First-principles data

When Mg5In [P-62m] is calculated with DFT-PBEsol (remark: doubtful), the DOS near EF (about ±0.2 eV) is 0.447 states/eV per atom. We ran DFT-PBE on Mg2Hg4S5Se [P3m1] and found that its V/N is 26.3 Å³ per atom. When CsKF2 [P4/mmm] is calculated with DFT-PBEsol, the min. optical phonon freq. at Γ (imag. as negative) is -29.27 cm⁻¹. When LiCrAsBr [P3m1] is calculated with HSEsol, the total magnetic moment per atom is 0.75 μB per atom.